Relaxed structures from a DFT study of interstitial K at the Frank partial of vacancy type in Si (Fd-3m)

They can include metastable forms and reference structures, such as a clean host or a free molecule. Learned potentials proposed many of the starting structures, and made any amorphous part.

The host after the guest has left (Si616), relaxed in r2SCAN:
616
Lattice="21.269 -20.057 -2.2998 19.0102 20.057 1.6686 0 0 15.3992" pbc="T T T"
Si 34.026 -6.1 -0.565
Si 34.075 -3.705 -0.615
Si 36.294 -2.801 -0.631
Si 31.885 -7.196 -0.453
Si 27.498 -4.652 -0.508
Si 22.979 -13.414 -0.354
Si 22.996 -11.07 -0.358
Si 29.708 -10.654 -0.425
Si 25.217 -10.235 -0.384
Si 25.202 -7.897 -0.377
Si 20.75 -7.287 -0.359
Si 27.367 -6.977 -0.413
Si 20.758 -4.98 -0.364
Si 22.964 -4.205 -0.388
Si 18.618 -1.135 -0.377
Si 18.435 -17.281 -0.333
Si 20.705 -16.534 -0.342
Si 20.727 -14.187 -0.334
Si 16.203 -13.286 -0.292
Si 16.213 -10.929 -0.286
Si 18.493 -10.323 -0.324
Si 18.511 -8.006 -0.335
Si 14.026 -6.868 -0.288
Si 14.049 -4.538 -0.327
Si 16.356 -4.166 -0.347
Si 22.832 -1.92 -0.332
Si 24.956 -1.101 -0.288
Si 11.759 -9.687 -0.18
Si 11.734 -7.305 -0.154
Si 7.353 -6.042 -0.074
Si 24.825 1.164 -0.145
Si 7.392 -3.629 -0.038
Si 9.664 -2.884 -0.043
Si 2.819 -0.385 0.041
Si 27.084 1.456 -0.005
Si 7.313 0.431 0.134
Si 9.55 -0.354 0.245
Si 30.806 0.658 0.959
Si 32.951 -0.384 1.135
Si 30.779 -4.094 1.184
Si 32.879 -2.874 1.243
Si 13.194 -1.368 1.274
Si 39.71 -0.386 1.302
Si 37.468 0.391 1.271
Si 15.472 -1.138 1.429
Si 32.922 3.736 1.39
Si 32.942 6.138 1.424
Si 26.363 -13.285 1.548
Si 26.384 -10.915 1.537
Si 28.57 -9.936 1.505
Si 28.6 -7.559 1.489
Si 24.104 -7.15 1.55
Si 30.76 -6.479 1.469
Si 24.169 -4.817 1.513
Si 26.387 -3.889 1.457
Si 19.651 -1.917 1.547
Si 15.436 1.126 1.529
Si 30.646 3.092 1.459
Si 21.857 -17.294 1.581
Si 24.115 -16.502 1.575
Si 17.317 -14.116 1.624
Si 24.132 -14.142 1.568
Si 19.593 -13.423 1.597
Si 19.619 -11.083 1.598
Si 21.871 -10.322 1.572
Si 15.115 -10.077 1.648
Si 21.884 -7.987 1.571
Si 15.115 -7.735 1.631
Si 17.406 -7.232 1.593
Si 17.436 -4.936 1.578
Si 19.659 -4.222 1.564
Si 12.975 -3.652 1.597
Si 21.801 -1.147 1.594
Si 17.542 1.948 1.599
Si 26.247 6.945 1.633
Si 28.525 7.448 1.56
Si 28.508 9.81 1.559
Si 24.071 10.994 1.626
Si 24.088 13.353 1.631
Si 12.839 -10.618 1.726
Si 26.111 -1.591 1.659
Si 21.699 1.153 1.67
Si 17.357 4.225 1.681
Si 23.934 4.196 1.665
Si 12.773 4.41 1.743
Si 26.226 4.614 1.666
Si 19.554 5.007 1.67
Si 19.541 7.313 1.68
Si 14.987 7.797 1.72
Si 21.778 8.045 1.66
Si 15.017 10.156 1.723
Si 21.792 10.363 1.655
Si 17.243 11.038 1.69
Si 17.271 13.391 1.686
Si 19.528 14.185 1.665
Si 19.562 16.534 1.665
Si 21.835 17.29 1.661
Si 8.407 -6.969 1.843
Si 10.658 -6.356 1.796
Si 10.669 -3.942 1.84
Si 23.836 1.922 1.764
Si 12.798 6.786 1.762
Si 10.582 10.494 1.811
Si 3.975 -3.55 1.912
Si 6.247 -2.803 1.904
Si 27.688 0.155 1.931
Si 3.989 2.789 1.948
Si 10.694 3.131 1.938
Si 6.226 3.64 1.942
Si 6.233 6.028 1.919
Si 8.416 7.012 1.893
Si 6.195 -0.393 2.033
Si 3.957 0.399 1.981
Si 10.572 0.668 2.228
Si 29.756 -0.624 2.728
Si 29.617 -3.164 3.046
Si 12.615 -0.126 3.143
Si 34.085 0.414 3.102
Si 34.025 -3.652 3.191
Si 36.268 -2.793 3.205
Si 36.317 -0.396 3.172
Si 34.029 -6.061 3.268
Si 34.033 2.834 3.282
Si 36.303 3.574 3.269
Si 29.713 -10.637 3.425
Si 31.887 -7.14 3.383
Si 27.48 -6.818 3.413
Si 27.539 -4.434 3.382
Si 16.477 -1.897 3.371
Si 14.226 1.578 3.449
Si 29.613 4.054 3.411
Si 29.616 6.459 3.434
Si 31.869 7.055 3.369
Si 18.435 -17.277 3.517
Si 20.708 -16.526 3.509
Si 20.737 -14.176 3.517
Si 22.993 -13.392 3.496
Si 23.023 -11.04 3.491
Si 18.479 -10.338 3.527
Si 25.251 -10.174 3.462
Si 18.494 -8.02 3.518
Si 25.286 -7.814 3.457
Si 20.731 -7.298 3.498
Si 20.755 -4.991 3.481
Si 14.047 -4.541 3.523
Si 16.355 -4.165 3.503
Si 22.963 -4.22 3.453
Si 22.779 -1.94 3.533
Si 18.624 -1.137 3.464
Si 18.545 1.161 3.527
Si 25.161 10.14 3.546
Si 27.432 10.711 3.495
Si 16.182 -13.315 3.557
Si 16.197 -10.952 3.564
Si 14.023 -6.872 3.562
Si 24.893 -1.132 3.585
Si 20.684 1.936 3.585
Si 27.313 3.697 3.569
Si 13.974 3.861 3.644
Si 20.645 4.243 3.591
Si 16.161 4.814 3.617
Si 22.858 4.968 3.588
Si 16.155 7.141 3.637
Si 22.876 7.267 3.584
Si 25.159 7.799 3.559
Si 18.378 7.994 3.61
Si 18.395 10.326 3.611
Si 20.648 11.1 3.586
Si 20.675 13.438 3.586
Si 16.129 14.127 3.617
Si 22.951 14.147 3.564
Si 16.162 16.492 3.596
Si 18.417 17.294 3.594
Si 11.758 -9.697 3.669
Si 11.732 -7.312 3.695
Si 24.85 1.139 3.689
Si 11.673 7.446 3.717
Si 11.717 9.821 3.731
Si 13.881 10.858 3.663
Si 13.907 13.233 3.652
Si 7.351 -6.039 3.782
Si 7.393 -3.628 3.815
Si 9.665 -2.884 3.807
Si 27.129 1.393 3.818
Si 9.56 6.29 3.818
Si 2.82 -0.386 3.896
Si 0.574 0.388 3.867
Si 7.364 2.86 3.871
Si 9.55 3.867 3.861
Si 7.314 0.429 3.985
Si 9.551 -0.355 4.096
Si 30.738 0.369 4.807
Si 30.735 -3.887 5.046
Si 32.969 -0.42 4.995
Si 32.912 -2.863 5.117
Si 13.202 -1.37 5.126
Si 39.7 -0.382 5.148
Si 37.453 0.394 5.114
Si 30.717 -6.33 5.248
Si 30.616 2.919 5.244
Si 32.884 3.667 5.226
Si 28.575 -9.897 5.344
Si 28.614 -7.506 5.331
Si 26.338 -3.86 5.334
Si 15.483 -1.136 5.281
Si 32.916 6.088 5.271
Si 21.856 -17.289 5.431
Si 24.116 -16.494 5.425
Si 24.138 -14.132 5.418
Si 19.591 -13.423 5.446
Si 26.367 -13.268 5.395
Si 19.621 -11.084 5.446
Si 26.394 -10.892 5.381
Si 21.875 -10.318 5.419
Si 21.9 -7.985 5.413
Si 17.397 -7.239 5.445
Si 24.128 -7.141 5.386
Si 17.435 -4.942 5.425
Si 24.145 -4.811 5.376
Si 19.658 -4.228 5.412
Si 12.975 -3.653 5.447
Si 19.625 -1.922 5.404
Si 15.43 1.129 5.381
Si 17.537 1.946 5.448
Si 28.543 7.387 5.378
Si 28.516 9.77 5.394
Si 17.312 -14.121 5.473
Si 15.107 -10.089 5.497
Si 15.107 -7.745 5.482
Si 26.085 -1.572 5.529
Si 21.768 -1.154 5.456
Si 21.703 1.147 5.51
Si 17.355 4.224 5.532
Si 23.943 4.184 5.505
Si 26.242 4.586 5.49
Si 19.552 5.006 5.52
Si 26.256 6.922 5.467
Si 19.539 7.313 5.531
Si 21.775 8.044 5.511
Si 21.79 10.362 5.507
Si 17.246 11.036 5.544
Si 24.069 10.996 5.475
Si 17.275 13.389 5.539
Si 24.086 13.354 5.482
Si 19.529 14.184 5.517
Si 19.564 16.534 5.517
Si 21.836 17.289 5.513
Si 12.832 -10.635 5.573
Si 10.658 -6.359 5.645
Si 23.846 1.908 5.594
Si 12.778 4.396 5.602
Si 12.809 6.767 5.627
Si 14.991 7.791 5.576
Si 15.024 10.15 5.58
Si 8.412 -6.985 5.688
Si 10.668 -3.944 5.69
Si 8.418 7.022 5.744
Si 10.576 10.53 5.662
Si 3.977 -3.551 5.763
Si 6.247 -2.801 5.755
Si 27.688 0.15 5.806
Si 3.962 0.401 5.831
Si 3.991 2.792 5.8
Si 10.695 3.126 5.793
Si 6.228 3.644 5.794
Si 6.236 6.033 5.771
Si 6.198 -0.392 5.885
Si 10.572 0.665 6.079
Si 29.73 -0.663 6.684
Si 29.604 -3.143 6.982
Si 36.315 -0.392 7.025
Si 12.617 -0.127 6.993
Si 34.076 0.407 6.962
Si 34.03 -6.051 7.117
Si 34.048 -3.652 7.054
Si 36.281 -2.789 7.059
Si 34.021 2.823 7.132
Si 36.292 3.57 7.118
Si 31.86 -7.067 7.177
Si 27.527 -4.42 7.238
Si 16.48 -1.901 7.228
Si 29.615 3.985 7.227
Si 31.861 7.034 7.214
Si 22.993 -13.388 7.344
Si 23.026 -11.036 7.338
Si 29.713 -10.614 7.262
Si 25.255 -10.167 7.31
Si 25.292 -7.806 7.304
Si 20.741 -7.3 7.342
Si 27.482 -6.802 7.264
Si 20.747 -4.993 7.336
Si 22.95 -4.22 7.317
Si 18.626 -1.14 7.331
Si 14.227 1.578 7.308
Si 29.618 6.408 7.267
Si 27.44 10.686 7.334
Si 18.426 -17.273 7.37
Si 20.703 -16.523 7.36
Si 20.736 -14.173 7.366
Si 16.178 -13.319 7.407
Si 16.195 -10.956 7.413
Si 18.478 -10.34 7.375
Si 18.5 -8.022 7.365
Si 14.02 -6.876 7.411
Si 14.048 -4.544 7.371
Si 16.356 -4.169 7.351
Si 22.764 -1.941 7.389
Si 18.544 1.159 7.372
Si 20.682 1.932 7.423
Si 27.308 3.702 7.414
Si 20.649 4.24 7.437
Si 22.865 4.96 7.43
Si 22.881 7.261 7.428
Si 25.165 7.794 7.392
Si 25.164 10.135 7.387
Si 20.646 11.099 7.438
Si 20.671 13.437 7.44
Si 22.949 14.145 7.416
Si 16.147 16.498 7.435
Si 18.407 17.298 7.438
Si 11.757 -9.704 7.516
Si 11.729 -7.317 7.544
Si 24.871 -1.125 7.453
Si 24.826 1.144 7.542
Si 13.973 3.861 7.507
Si 16.161 4.813 7.471
Si 16.155 7.139 7.493
Si 18.378 7.993 7.463
Si 18.394 10.326 7.466
Si 13.878 10.876 7.505
Si 13.905 13.258 7.492
Si 16.129 14.133 7.465
Si 7.354 -6.043 7.625
Si 11.671 7.459 7.565
Si 11.714 9.839 7.574
Si 7.393 -3.63 7.662
Si 9.665 -2.885 7.657
Si 2.822 -0.384 7.74
Si 0.578 0.391 7.709
Si 27.098 1.41 7.667
Si 7.366 2.863 7.721
Si 9.55 3.872 7.711
Si 9.561 6.298 7.666
Si 7.316 0.431 7.836
Si 9.552 -0.355 7.948
Si 30.73 0.376 8.675
Si 30.761 -3.924 8.907
Si 32.962 -0.424 8.857
Si 32.922 -2.869 8.976
Si 13.195 -1.371 8.975
Si 39.714 -0.381 8.99
Si 37.475 0.4 8.953
Si 30.718 -6.332 9.102
Si 15.474 -1.143 9.13
Si 30.603 2.909 9.116
Si 32.872 3.664 9.077
Si 32.911 6.084 9.121
Si 26.367 -13.268 9.242
Si 26.394 -10.893 9.229
Si 28.576 -9.898 9.191
Si 28.613 -7.509 9.178
Si 24.132 -7.14 9.237
Si 24.149 -4.809 9.232
Si 26.346 -3.858 9.199
Si 15.442 1.12 9.231
Si 28.549 7.361 9.22
Si 28.52 9.751 9.239
Si 21.857 -17.289 9.278
Si 24.116 -16.494 9.272
Si 17.311 -14.117 9.325
Si 24.138 -14.132 9.265
Si 19.591 -13.421 9.295
Si 19.622 -11.082 9.294
Si 21.876 -10.317 9.267
Si 15.107 -10.088 9.346
Si 21.903 -7.983 9.262
Si 15.11 -7.744 9.33
Si 17.401 -7.238 9.292
Si 17.433 -4.941 9.277
Si 19.655 -4.227 9.266
Si 12.975 -3.655 9.295
Si 19.647 -1.921 9.269
Si 21.797 -1.153 9.332
Si 17.547 1.945 9.299
Si 26.232 4.612 9.326
Si 26.252 6.937 9.31
Si 24.073 10.989 9.322
Si 24.089 13.349 9.33
Si 12.832 -10.633 9.424
Si 26.087 -1.56 9.383
Si 21.684 1.147 9.357
Si 23.818 1.913 9.441
Si 17.361 4.222 9.381
Si 23.939 4.187 9.357
Si 19.558 5.004 9.368
Si 19.544 7.311 9.379
Si 14.984 7.803 9.425
Si 21.781 8.041 9.357
Si 15.01 10.162 9.43
Si 21.794 10.36 9.354
Si 17.238 11.04 9.396
Si 17.262 13.393 9.395
Si 19.521 14.185 9.369
Si 19.562 16.535 9.36
Si 21.835 17.291 9.359
Si 8.411 -6.982 9.532
Si 10.658 -6.36 9.493
Si 10.669 -3.945 9.539
Si 12.771 4.418 9.459
Si 12.793 6.799 9.489
Si 10.561 10.586 9.484
Si 3.974 -3.551 9.61
Si 6.246 -2.802 9.603
Si 3.992 2.795 9.648
Si 10.695 3.132 9.643
Si 6.229 3.651 9.64
Si 6.239 6.043 9.616
Si 8.418 7.039 9.587
Si 6.195 -0.392 9.733
Si 27.652 0.203 9.658
Si 3.959 0.403 9.679
Si 10.573 0.67 9.93
Si 29.653 -0.764 10.415
Si 29.568 -3.168 10.761
Si 12.616 -0.126 10.842
Si 34.124 0.44 10.774
Si 34.087 -3.681 10.882
Si 36.301 -2.784 10.9
Si 36.343 -0.385 10.858
Si 33.993 -6.054 10.991
Si 33.999 2.84 10.993
Si 36.28 3.576 10.976
Si 29.705 -10.616 11.116
Si 27.485 -6.849 11.129
Si 27.539 -4.474 11.091
Si 16.474 -1.9 11.075
Si 29.596 3.979 11.122
Si 29.618 6.406 11.13
Si 31.86 7.034 11.066
Si 18.432 -17.275 11.216
Si 20.706 -16.526 11.206
Si 20.736 -14.176 11.213
Si 22.991 -13.393 11.193
Si 23.022 -11.042 11.186
Si 18.482 -10.335 11.224
Si 25.25 -10.182 11.16
Si 18.502 -8.017 11.213
Si 25.288 -7.823 11.155
Si 20.742 -7.296 11.189
Si 31.746 -6.92 11.153
Si 20.75 -4.989 11.187
Si 14.048 -4.54 11.222
Si 16.356 -4.168 11.203
Si 22.955 -4.217 11.17
Si 18.617 -1.137 11.176
Si 18.55 1.162 11.228
Si 14.232 1.574 11.15
Si 25.168 7.791 11.249
Si 25.166 10.133 11.239
Si 27.439 10.692 11.173
Si 16.179 -13.309 11.26
Si 16.199 -10.947 11.263
Si 14.024 -6.871 11.26
Si 22.826 -1.934 11.264
Si 20.69 1.937 11.283
Si 27.281 3.765 11.262
Si 13.979 3.856 11.347
Si 20.651 4.243 11.289
Si 16.164 4.815 11.316
Si 22.866 4.968 11.282
Si 16.157 7.142 11.337
Si 22.882 7.267 11.278
Si 18.381 7.993 11.309
Si 18.396 10.326 11.311
Si 20.649 11.099 11.284
Si 20.675 13.438 11.285
Si 16.108 14.134 11.323
Si 22.952 14.145 11.262
Si 16.164 16.499 11.283
Si 18.419 17.299 11.285
Si 11.759 -9.694 11.365
Si 11.732 -7.31 11.393
Si 24.954 -1.125 11.355
Si 24.785 1.142 11.387
Si 11.646 7.516 11.424
Si 11.663 9.926 11.444
Si 13.862 10.883 11.359
Si 13.871 13.254 11.355
Si 7.354 -6.044 11.473
Si 7.393 -3.631 11.51
Si 9.665 -2.885 11.505
Si 27.028 1.496 11.486
Si 9.558 6.311 11.512
Si 2.82 -0.384 11.591
Si 0.574 0.391 11.562
Si 7.366 2.866 11.568
Si 9.548 3.881 11.558
Si 7.314 0.433 11.683
Si 9.55 -0.354 11.795
Si 30.856 -0.54 12.486
Si 33.191 -0.497 12.684
Si 30.708 -2.865 12.799
Si 33.087 -2.866 12.824
Si 13.195 -1.369 12.825
Si 39.705 -0.383 12.845
Si 37.461 0.396 12.816
Si 26.375 -3.85 13.036
Si 15.474 -1.141 12.98
Si 32.853 3.673 12.964
Si 32.91 6.096 12.979
Si 21.852 -17.297 13.127
Si 24.11 -16.508 13.121
Si 24.124 -14.151 13.116
Si 19.597 -13.417 13.143
Si 26.352 -13.301 13.094
Si 19.625 -11.077 13.143
Si 26.361 -10.94 13.084
Si 21.879 -10.315 13.116
Si 28.541 -9.989 13.052
Si 21.903 -7.978 13.108
Si 28.53 -7.64 13.072
Si 17.409 -7.23 13.142
Si 24.132 -7.138 13.084
Si 17.438 -4.935 13.127
Si 24.164 -4.799 13.08
Si 19.658 -4.222 13.116
Si 12.974 -3.653 13.146
Si 19.636 -1.917 13.108
Si 15.439 1.123 13.08
Si 17.544 1.947 13.149
Si 28.54 7.404 13.064
Si 28.515 9.78 13.082
Si 17.321 -14.109 13.172
Si 15.12 -10.069 13.196
Si 15.118 -7.729 13.18
Si 30.534 -6.392 13.228
Si 26.292 -1.526 13.247
Si 21.78 -1.145 13.162
Si 21.699 1.156 13.219
Si 30.519 3.133 13.175
Si 17.359 4.225 13.23
Si 23.94 4.201 13.21
Si 26.237 4.614 13.212
Si 19.557 5.006 13.218
Si 26.253 6.942 13.177
Si 19.544 7.313 13.229
Si 21.781 8.043 13.208
Si 21.794 10.362 13.204
Si 17.242 11.039 13.24
Si 24.073 10.991 13.172
Si 17.269 13.392 13.236
Si 24.089 13.35 13.179
Si 19.526 14.185 13.214
Si 19.562 16.535 13.212
Si 21.835 17.29 13.21
Si 12.846 -10.604 13.274
Si 10.658 -6.357 13.343
Si 23.836 1.929 13.309
Si 12.774 4.41 13.291
Si 12.799 6.787 13.311
Si 14.987 7.801 13.269
Si 15.014 10.16 13.271
Si 8.41 -6.978 13.384
Si 10.668 -3.943 13.389
Si 27.762 0.417 13.448
Si 8.417 7.037 13.435
Si 10.512 10.674 13.393
Si 3.975 -3.551 13.46
Si 6.247 -2.802 13.452
Si 3.959 0.401 13.529
Si 3.991 2.793 13.496
Si 10.694 3.132 13.487
Si 6.228 3.648 13.488
Si 6.236 6.039 13.464
Si 6.196 -0.392 13.582
Si 10.571 0.67 13.777
Si 30.007 0.894 14.008
Si 29.815 -4.302 14.408
Si 36.336 -0.399 14.734
Si 12.614 -0.124 14.691
Si 34.12 0.434 14.672
Si 34.036 2.849 14.844
Si 36.305 3.582 14.82
Si 16.474 -1.898 14.925
Si 31.87 7.074 14.921
Si 14.228 1.579 14.998
Si 29.582 4.224 15.046
Si 29.595 6.57 15.02
Si 27.437 10.698 15.029
Si 18.548 1.164 15.078
Si 20.687 1.938 15.137
Si 20.649 4.245 15.14
Si 22.862 4.97 15.136
Si 22.88 7.269 15.132
Si 25.163 7.8 15.106
Si 25.164 10.14 15.093
Si 20.648 11.1 15.134
Si 20.675 13.438 15.134
Si 22.952 14.145 15.112
Si 16.158 16.498 15.137
Si 18.414 17.297 15.139
Si 27.304 3.755 15.154
Si 13.974 3.862 15.192
Si 16.162 4.815 15.165
Si 16.155 7.142 15.185
Si 11.662 7.475 15.244
Si 18.38 7.994 15.158
Si 11.696 9.863 15.248
Si 18.395 10.326 15.16
Si 13.873 10.874 15.203
Si 13.897 13.251 15.193
Si 16.124 14.133 15.163
Si 0.571 0.385 15.413
Si 7.364 2.864 15.417
Si 9.548 3.876 15.405
Si 9.557 6.303 15.358
